Simulation summary

According to PBEsol, the (11-20) surface of PtYP (P-6m2, No. 187) (10.2-Å-thick slab) has a surface energy per unit area of 1.60 J m⁻².

At the HSE06 level, the (11-20) surface of Zr2B (R3m, No. 160) (7.9-Å-thick slab) (remark: doubtful: the cells may differ in a second way, such as a distortion that only some of them made, so their differences needn't come from the stated change) shows a workfunction of 3.16 eV.

According to AM05, Sc2SbAsO8 (P-1, No. 2) has a calculated energy band gap of 2.13 eV.

According to PBEsol+SOC, an As substitutional on O (AsO) in rock-salt strontia (Fm-3m, No. 225) (sublattice concentration 1/16) has a largest single-site spin moment (m_max) of 0.300 μ_B and a largest orbital moment magnitude on any atom of 0.049 μ_B.

According to r2SCAN, the (010) surface of RuTi2 (Cmcm, No. 63) (13.2-Å-thick slab) has a nearest-neighbor distance averaged over all atoms of 2.569 Å, a film thickness (nucleus to nucleus) of 11.18 Å and a smallest interatomic separation of 2.438 Å.

At the MACE-MPA-0 (machine-learned potential) level, a neutral Zr vacancy (VZr) in ZrLa3O (Pm-3m, No. 221) (40 atoms per supercell, pure elements as reference) shows a defect formation energy of 0.58 eV.

At the HSE03 level, a (100) slab of Ga2HfY2 (around 14 Å in thickness, indices relative to the ordered structure's axes, outermost Ga exchanged for In) shows a calculated energy band gap of 0.00 eV.

At the PBEsol level, ordered Hg0.25Mg0.25Zn0.5Te (Pm, No. 6) shows an orientationally averaged effective hole mass (harmonic average) of 0.184 m0, an arithmetic mean of the Voigt and Reuss shear moduli of 17.29 GPa, an aggregate Young's modulus Y (VRH) of 45.90 GPa, a highest Γ-point phonon frequency of the simulation cell of 258.8 cm^-1, an alloy formation enthalpy from the Pmm2 parent compounds HgZn3Te4 and HgMg3Te4 of 6.402 meV atom⁻¹ and a ν (Hill average) of 0.327.

According to PBEsol, a neutral Fe-on-Ta antisite (FeTa) in AlFeRuTa (F-43m, No. 216) (32-atom supercell) has a cell spin magnetic moment of 3.075 μ_B and a largest single-site spin moment (m_max) of 2.658 μ_B.

According to r2SCAN, a Pt substitutional on Al (PtAl) in TiSi2-type Al2Ru (sublattice concentration 1/16) has a cell length a of 4.711 Å, a cell parameter along the b axis of 7.964 Å, a c lattice constant of 8.865 Å, a mean dopant-site bond length (CN = 10) of 2.661 Å and an atomic volume change ΔΩ/Ω0 of 0.832 %.

At the r2SCAN level, a (001) slab of AuY5Te4 (around 9 Å in thickness, indices relative to the ordered structure's axes, outermost Y exchanged for Sc) shows a workfunction of 3.34 eV.

According to DD-RSH-CAM, AlSr2O3H (I4mm, No. 107) has a calculated largest energy gap near the Fermi level of 6.906 eV and a calculated energy separation between the highest filled and lowest empty states of 6.906 eV.

According to PBEsol, Zr3In2Ga (P4/mmm) has a C33 of 157.6 GPa, a C44 of 86.63 GPa, a ν (Hill average) of 0.294, a polycrystalline P-wave velocity of 4.738 km s⁻¹, a vt (polycrystal) of 2.559 km s⁻¹ and a θD^el of 312.1 K.

According to PBEsol, AlSi6CGe6 (P1, No. 1) (short dopant–dopant distance) (remark: doubtful) has a pair association energy (negative favors association) of -0.184 eV.

At the PBEsol level, niobium sesquioxide (R-3, No. 148) shows an atomic volume of 13.4 Å3/atom.

At the r2SCAN+SOC level, the (101) surface of Mo4W5Nb (P4/mmm, No. 123) (12.4-Å-thick slab) shows a workfunction of 3.92 eV.